{"formula": "O₂Ta₃", "sg": "Aem2, no. 39", "xc": "HSE", "magnetization M [Bohr magnetons per atom]": 0.00}
{"formula": "CoNiZr₂", "sg": "Amm2, no. 38", "xc": "r²SCAN", "magnetization M [Bohr magnetons per atom]": 0.00}
{"formula": "PtSnS", "sg": "P213", "xc": "r2SCAN+rVV10", "magnetization M [Bohr magnetons per atom]": 0.00}
{"formula": "alpha-MoO₄Zn", "xc": "r²SCAN", "magnetization M [Bohr magnetons per atom]": 0.00}
{"formula": "CdHg", "sg": "R3̄m, no. 166", "xc": "r²SCAN", "magnetization M [Bohr magnetons per atom]": 0.00}
{"formula": "Al₂CS", "sg": "I4̄2d, no. 122", "xc": "HSEsol", "magnetization M [Bohr magnetons per atom]": 0.00}
{"formula": "Pb(HCO₂)₂", "sg": "P2₁2₁2₁, no. 19", "xc": "r2SCAN+rVV10", "magnetization M [Bohr magnetons per atom]": 0.00}
{"formula": "Ag₇CoS₈Sb₈", "sg": "P1, no. 1", "xc": "r2SCAN+rVV10", "magnetization M [Bohr magnetons per atom]": 0.00}
{"formula": "popovite (As₂Cu₅O₁₀)", "xc": "r2SCAN+U", "magnetization M [Bohr magnetons per atom]": 0.00}
{"formula": "Ag7CuCr8Hf8S32", "sg": "Fmm2", "xc": "HSE", "remark": "the magnetic order is undecided", "magnetization M [Bohr magnetons per atom]": 0.00}
{"formula": "B₃C₂Nb₄", "sg": "Cmcm, no. 63", "xc": "r²SCAN", "magnetization M [Bohr magnetons per atom]": 0.00}
{"formula": "Cu₂InSr₂", "sg": "R3̄m, no. 166", "xc": "r2SCAN+rVV10", "remark": "the magnetic order is undecided", "magnetization M [Bohr magnetons per atom]": 0.05}
{"formula": "Au₄Pd₄Ta", "sg": "I4/mmm, no. 139", "xc": "r²SCAN", "magnetization M [Bohr magnetons per atom]": 0.00}
{"formula": "AgInSc", "sg": "P6̄2m, no. 189", "xc": "r²SCAN", "magnetization M [Bohr magnetons per atom]": 0.00}
{"formula": "Re₂Rh", "sg": "Cmcm, no. 63", "xc": "r2SCAN+rVV10", "magnetization M [Bohr magnetons per atom]": 0.00}
{"formula": "GeMgNi", "sg": "Pnma, no. 62", "xc": "r²SCAN", "magnetization M [Bohr magnetons per atom]": 0.00}